Crystal	Space group	System	Theory	Remark	Result
face-centered cubic copper	-	Li on a lattice site, 1-in-27 replacement	PBE	-	energy of substitution -0.20 eV
SiGe	C2/c	(001) surface, 13.9 Å film, hydrogen-capped	HSE06@PBE	-	ionization potential (IP) 5.04 eV
zirconium triselenide	P21/m, #11	neutral Se self-interstitial, in the selenium-rich limit, using a cell of 32 atoms	PET-OMAD-S (machine-learned potential)	doubtful: it includes the strain energy of another functional's geometry	E_form 1.20 eV
WMoSe4	P-1	-	PBE+D3(BJ)	-	a 3.278 Å; unit cell dimension b 5.678 Å; lattice parameter c 13.16 Å
(11-20)-oriented Cu2AgCo surface	P-6m2, #187	3.9 Å thick	PBEsol	-	calculated E_g 0.00 eV
NbVN2	P3m1	(11-20) surface, 6.2 Å film	WC	-	workfunction 4.05 eV
Cd2SeS	Pmn21, #31	-	r2SCAN	-	a 4.250 Å; unit cell dimension b 8.510 Å; lattice parameter c 5.999 Å; calculated density 5.141 g/cm³; average nearest-neighbour interatomic distance 2.575 Å; shortest interatomic contact 2.548 Å
TaWS4	Cm	-	PBE+D3(BJ)	-	average spacing between neighboring layers 5.917 Å